| compound | space group | functional | r2SCAN band gap with spin-orbit coupling [eV] |
|---|---|---|---|
| orthorhombic CsCl3 | Pnma, No. 62 | r²SCAN+SOC | 2.84 |
| monoclinic C2P4O4S4F4 | P2/c, No. 13 | r²SCAN+SOC | 4.23 |
| rhombohedral BaZn2(PO4)2 | R-3, No. 148 | r²SCAN+SOC | 4.86 |
| Zn5SeS4 | P3m1 | r²SCAN+SOC | 2.06 |
| rhombohedral HfGe(BO3)2 | R-3, No. 148 | r²SCAN+SOC | 4.01 |
| orthorhombic KY(SeO3)2 | Pnma, No. 62 | r²SCAN+SOC | 4.73 |
| monoclinic K3NbBr2Cl6 | C2/m, No. 12 | r²SCAN+SOC | 1.05 |
| trigonal Fr2RbBr3 | P-3m1, No. 164 | r²SCAN+SOC | 4.40 |